CH₃CH₂CH₃* -> CH₃CH₂CH₂* + H* on γ-TiAl(110) with Al termination by harmonic transition-state theory on RPBE//rev-vdW-DF2 (remark: a lower minimum than the products' lies just after the saddle) => log10 of the backward rate constant in s⁻¹ (300 °C, per site at unit coverages) 1.3
pristine Mo(110) slab, band of the symmetric C-H stretch of CH2 bonded to C and S (one mode per cell) at the reacting site after the step EtSH → SEt* + H* (EtSH dissociates at a bond to H), A_cell = 1.1 nm² by r²SCAN+rVV10 (remark: not checked against measurements; the product may have lower forms) => infrared intensity (per cell, field normal to the surface) 0.7 km/mol
Rh (Fm-3m), interstitial He, another low site, He next to 4 Rh, 1.65 Å from the nearest ideal Rh site by r²SCAN+rVV10 on rescaled r²SCAN geometries (remark: not checked against measurements) => relative energy (above r2SCAN's most stable site, which has He next to 6 Rh; without zero-point energy) 0.17 eV
vacant O site with 2 additional H near the a-SiO₂/a-InGaZnO₄ interface (model #2), 0.4 Å from interface 1 on the amorphous SiO₂ side by HISS (remark: one site in one model; includes a wider rearrangement of the stack; the same calculation in HSE06 missed its lab check) => transition level above valence band of amorphous InGaZnO4 (+2/0) 3.43 eV
4-atom Ti cluster on the clean buckled-dimer Si(100)-p(2×2) surface, not reacted with the substrate by HSE06+D3(BJ)//r²SCAN+rVV10 (remark: the same calculation in r2SCAN+rVV10 missed its lab check; may include a change of the surface itself; an atom lies within the surface; a much lower form may have been missed; the program warned about an electronic state; the flat form isn't level) => energy of the heaped or upright form less the flat-lying form 1.07 eV
isolated slab with 6 metal-atom layers built from bulk P21/c ZrO₂ in the (1̄11) orientation, clean film with 1 Sr on the Zr sublattice and 1 O vacancy per cell (A = 44 Å²), Sr in the cation layer nearest the vacuum by one-shot HSE06 on r²SCAN+rVV10 orbitals and geometries (remark: not checked against measurements) => solution energy (taking up rock-salt SrO and giving off monoclinic ZrO2) -0.937 eV per Sr
a-InGaZnO₄ (cooling rate 270 K/ps), O atom (bonded to 1 In, 1 Ga and 1 Zn; 3.19 Å from the defect) at interstitial H (charge -1; as H on metal; nearest metals In at 1.8 Å, Zn at 2.0 Å, Zn at 2.5 Å, Ga at 3.2 Å and Zn at 3.2 Å) by r²SCAN (remark: not checked against measurements; a learned potential made the glass; usually not the lowest form at this charge; includes a lasting rearrangement of the glass; without the cell's charged background, about 0.2 eV higher per unit of positive charge; with the core hole its sign may differ) => initial-state O 1s binding-energy shift (relative to its element's mean in the defect-free film) -0.66 eV, initial-state O 1s binding-energy shift (relative to the same atom without the defect) -0.10 eV
gaseous IrCl2Br, name: bromodichloroiridium by CCSD(T)//ωB97X-D3(BJ) (remark: not checked against measurements; a ground state's spin is unsure) => adiabatic ionization energy 9.48 eV, adiabatic electron affinity 3.43 eV, anion vertical detachment energy 3.56 eV
a single Ru adatom at an A step (with a square microfacet), with Bi in every third site of its edge, of Ru(0001) by RPBE (remark: the same calculation in r2SCAN+rVV10 missed its lab check on metal adatoms; the adatom is metastable, as it's lower once it enters or rearranges the surface; functionals disagree on its spin; the added element's arrangement is assumed) => adsorption energy at the step's foot, from the free atom (negative if bound) -5.652 eV
α-quartz SiO2 (P3221), Al on Si's site next to interstitial H, charge -1, spin 1/2, about C1 symmetry, nucleus: Si with 4 O at 1.57 to 1.63 Å, 3.52 Å from the atom with the most spin by HSE06 (remark: this charge is never the stable one) => net spin on the atom (in its Voronoi cell) 0.003 electrons, net s spin on the atom (in its PAW sphere) 0.001 electrons, net p spin on the atom (in its PAW sphere) 0.001 electrons, net d spin on the atom (in its PAW sphere) 0.001 electrons
the reaction Si3H8* → SiH3SiH2* + SiH3* on Si-terminated TiSi(210) (axes b < c < a) by harmonic transition-state theory on r²SCAN+rVV10//rev-vdW-DF2 (remark: the same calculation in rev-vdW-DF2 missed its lab check on barriers; an adsorbate has partly split; it probably has a faster way to split) => log10 of the forward rate constant in s⁻¹ (200 °C) 10.8, log10 of the forward rate constant in s⁻¹ (300 °C) 11.2, log10 of the forward rate constant in s⁻¹ (400 °C) 11.4
bare Ru(0001) versus methylated amorphous SiO2 (a model of SiOCH), with 2.8 Si-CH3 and 1.4 OH per nm², initial uptake of bis(ethylcyclopentadienyl)ruthenium after the inhibitor diethyl disulfide (100 Pa; a full layer wherever it stays), precursor at 10 Pa by transition-state theory on r²SCAN+rVV10 (no better than guessing on published processes) (remark: this method missed its lab check on sticking probabilities; first steps on ideal surfaces, not a film's selectivity; one patch of a glass that a learned potential made; the limits are for a further step that takes 1 s or no time; the slab may have a lower form; this approach missed its lab check on selectivity; uptake on Ru(0001) is rough; uptake on SiOCH may be too high) => lower limit of log10 of the uptake rate on Ru(0001) over that on SiOCH (150 °C) 11.8, upper limit of log10 of the uptake rate on Ru(0001) over that on SiOCH (150 °C) 15.7